Computed values

## wurtzite AlN (P63mc), B on Al's site next to C on N's site, in its lowest form at each charge
HSE06 hybrid DFT results
remark: not checked against measurements
relaxation volume (charge +2, Fermi level at the valence band top): -0.6 Å³
relaxation volume (charge +2, Fermi level at the conduction band bottom): 13.4 Å³
slope of the formation energy with tensile biaxial strain in the (001) plane (charge +2, Fermi level at the valence band top): 287 meV/%
slope of the formation energy with tensile strain under uniaxial stress along [100] (charge +2, Fermi level at the valence band top, minimum over orientations): 70 meV/%
slope of the formation energy with tensile strain under uniaxial stress along [100] (charge +2, Fermi level at the valence band top, maximum over orientations): 166 meV/%

## α-quartz SiO2 (P3_221, #154), Ag at an interstitial site, energetically preferred configuration in each charge state
r2SCAN meta-GGA results
remark: a doubtful state; not checked against measurements
relaxation volume (charge -1, Fermi level at the valence band top): 44.8 Å³
relaxation volume (charge -1, Fermi level at the conduction band bottom): 29.9 Å³
slope of the formation energy with tensile biaxial strain in the (001) plane (charge -1, Fermi level at the valence band top): -190 meV/%
slope of the formation energy with tensile strain under uniaxial stress along [100] (charge -1, Fermi level at the valence band top, minimum over orientations): -115 meV/%
slope of the formation energy with tensile strain under uniaxial stress along [100] (charge -1, Fermi level at the valence band top, maximum over orientations): -21 meV/%

## MnP-type NiSi (Pnma), Ru on Ni's site
RPBE results
remark: not checked against measurements
relaxation volume: 5.0 Å³
slope of the formation energy with tensile biaxial strain in the (001) plane: 6 meV/%
slope of the formation energy with tensile strain under uniaxial stress along [100]: -32 meV/%

## Al (Fm-3m, #225), W-vacancy complex, in the lowest-energy configuration along its migration path
r2SCAN meta-GGA results
remark: the same calculation in PBEsol missed its lab check
relaxation volume: -7.5 Å³

## HfO2 (Pca21), F on O's site next to interstitial H, in its lowest form at each charge
DD-r2SCAN results
remark: not checked against measurements
relaxation volume (charge 0): 2.7 Å³
slope of the formation energy with tensile biaxial strain in the (001) plane (charge 0): -8 meV/%
slope of the formation energy with tensile strain under uniaxial stress along [100] (charge 0): 11 meV/%

## monoclinic ZrO2, H at an interstitial site, in the lowest-energy configuration along its migration path
HSE06 hybrid DFT results
remark: a rival form or path lies close; not checked against measurements
relaxation volume (charge +1, Fermi level at the valence band top): 0.9 Å³
relaxation volume (charge +1, Fermi level at the conduction band bottom): 0.3 Å³

## TiSi2 (Fddd, #70), substitutional N (N_Ti) in the off-centre configuration, axes labelled so that c > b > a
r2SCAN meta-GGA results
relaxation volume (192-site supercell): 2.2 Å³
distance from the defect atom to the nearest Si atom: 1.72 Å
displacement of the N defect atom from the center of its site: 1.41 Å
Bader charge of the N defect atom: -2.16 e

## cassiterite (SnO2), Mg replacing Sn, energetically preferred configuration in each charge state
r2SCAN meta-GGA results
remark: not checked against measurements
relaxation volume (charge -2, Fermi level at the valence band top): 1.7 Å³
relaxation volume (charge -2, Fermi level at the conduction band bottom): -15.5 Å³
slope of the formation energy with tensile biaxial strain in the (001) plane (charge -2, Fermi level at the valence band top): -47 meV/%
slope of the formation energy with tensile strain under uniaxial stress along [100] (charge -2, Fermi level at the valence band top): -9 meV/%

## zinc-blende InP, In monovacancy complexed with N replacing P, energetically preferred configuration in each charge state
HSE06 hybrid DFT results
relaxation volume (charge -2, Fermi level at the valence band top): -27.6 Å³
relaxation volume (charge -2, Fermi level at the conduction band bottom): -56.0 Å³
slope of the formation energy with tensile biaxial strain in the (001) plane (charge -2, Fermi level at the valence band top, minimum over orientations): 98 meV/%
slope of the formation energy with tensile biaxial strain in the (001) plane (charge -2, Fermi level at the valence band top, maximum over orientations): 118 meV/%
slope of the formation energy with tensile strain under uniaxial stress along [110] (charge -2, Fermi level at the valence band top, minimum over orientations): 26 meV/%
slope of the formation energy with tensile strain under uniaxial stress along [110] (charge -2, Fermi level at the valence band top, maximum over orientations): 90 meV/%

## B1 MgO, Sc replacing Mg, energetically preferred configuration in each charge state
r2SCAN meta-GGA results
remark: not checked against measurements
relaxation volume (charge +1, Fermi level at the valence band top): 4.7 Å³
relaxation volume (charge +1, Fermi level at the conduction band bottom): 14.5 Å³
slope of the formation energy with tensile biaxial strain in the (001) plane (charge +1, Fermi level at the valence band top): -67 meV/%
slope of the formation energy with tensile strain under uniaxial stress along [110] (charge +1, Fermi level at the valence band top): -32 meV/%

## bixbyite In2O3 (Ia-3), Mn on In's site, in its lowest form at each charge
DD-r2SCAN results
remark: not checked against measurements
relaxation volume (charge 0): -5.7 Å³

## C (Fd-3m, #227), C self-interstitial, energetically preferred configuration in each charge state
r2SCAN meta-GGA results
remark: the spin is unsure
relaxation volume (charge 0): 10.8 Å³
slope of the formation energy with tensile biaxial strain in the (001) plane (charge 0, minimum over orientations): -722 meV/%
slope of the formation energy with tensile biaxial strain in the (001) plane (charge 0, maximum over orientations): -191 meV/%
slope of the formation energy with tensile strain under uniaxial stress along [110] (charge 0, minimum over orientations): -356 meV/%
slope of the formation energy with tensile strain under uniaxial stress along [110] (charge 0, maximum over orientations): -94 meV/%

## diamond cubic Si (Fd-3m, #227), C at an interstitial site complexed with substitutional N, energetically preferred configuration in each charge state
r2SCAN meta-GGA results
relaxation volume (charge +1, Fermi level at the valence band top): -18.1 Å³
relaxation volume (charge +1, Fermi level at the conduction band bottom): -20.9 Å³
slope of the formation energy with tensile biaxial strain in the (001) plane (charge +1, Fermi level at the valence band top, minimum over orientations): 46 meV/%
slope of the formation energy with tensile biaxial strain in the (001) plane (charge +1, Fermi level at the valence band top, maximum over orientations): 323 meV/%
slope of the formation energy with tensile strain under uniaxial stress along [110] (charge +1, Fermi level at the valence band top, minimum over orientations): 9 meV/%
slope of the formation energy with tensile strain under uniaxial stress along [110] (charge +1, Fermi level at the valence band top, maximum over orientations): 219 meV/%

## α-Al2O3, H at an interstitial site complexed with an Al monovacancy, energetically preferred configuration in each charge state
HSE06 hybrid DFT results
remark: the spin is unsure; not checked against measurements
relaxation volume (charge 0): 3.6 Å³

## β-Ga2O3, O self-interstitial complexed with Al replacing Ga, energetically preferred configuration in each charge state
HSE06 hybrid DFT results
remark: not checked against measurements
relaxation volume (charge -2, Fermi level at the valence band top): 6.1 Å³
relaxation volume (charge -2, Fermi level at the conduction band bottom): -8.7 Å³
slope of the formation energy with tensile biaxial strain in the (001) plane (charge -2, Fermi level at the valence band top): -32 meV/%
slope of the formation energy with tensile strain under uniaxial stress along [100] (charge -2, Fermi level at the valence band top): 115 meV/%

## alpha-Co, substitutional Si
RPBE results
remark: this method missed its lab check
relaxation volume: -0.8 Å³
slope of the formation energy with tensile biaxial strain in the (001) plane: 15 meV/%
slope of the formation energy with tensile strain under uniaxial stress along [100]: 4 meV/%